DFT results

## gaseous GaCl3(NMe3), name: trichloro(trimethylamine)gallium
ωB97M-V//ωB97X-D3(BJ) results
Ga 4s character of the excess-electron orbital in the relaxed anion: 43 %
Cl 3p character of the excess-electron orbital in the relaxed anion: 38 %
Ga 4p character of the excess-electron orbital in the relaxed anion: 12 %
r$_{rms}$ of the extra electron's orbital in the relaxed anion: 2.3 angstrom

## aqueous conversion of [MoO2(PO4)(OH)(H2O)]²⁻ (distorted octahedral, singlet, ligand bound by 2 phosphoryl O) to [MoO3(HPO4)]²⁻ (tetrahedral, singlet, ligand bound by 1 phosphoryl O, protonated at phosphoryl O), balanced by liquid water; ligand, in any protonation state: phosphate
LC-ωPBE-D3(BJ)/SMD//B3LYP-D4 with no outer waters results
remark: not checked against measurements
standard Gibbs energy change (ΔG°, 25 °C): -17.6 kJ mol⁻¹

## otherwise H-passivated Si(001)-(2×1) surface, band of the Si-Cl stretch of Cl bonded to Si (mixed with the motion of the slab's own bonds; one mode per cell) at the reacting site before the step Cl* + H* → HCl(g) (with one atom from each of two neighbouring top atoms that aren't dimerised (SiH-Cl and GeH-H); each site atom also has an outer H), cell area 2.4 nm²
rev-vdW-DF2 results
remark: not checked against measurements
out-of-plane IR intensity per cell: 22 km/mol

## aqueous etch step in which the Si-O bond of the Ga-silicate cluster Si(OH)$_{3}$-OGa(OH)$_{2}$(H$_{2}$O) is acid-hydrolyzed with H$_{3}$O⁺, extra explicit waters: 3, etchant: 1 M, mechanism: associative
B3LYP-D4/C-PCM results
remark: this method missed its lab check; the metal has fewer neighbors than in many solids, so may react far more easily than its film; the metal may hold too few waters; forms with a further bridge, which can be much lower, were left out
Gibbs free energy increase at 25 °C between the two points that define the ωB97M-V barrier: 80.9 kJ mol⁻¹